With HSE06, we obtain for the (110) tetragonal Hf$_5$Se$_4$ surface (I4/m, #87) (7.3 Å film) (remark: doubtful) a density of states N(E) averaged over approximately E$_F$ ± 0.2 eV of 0.255 states/eV per atom.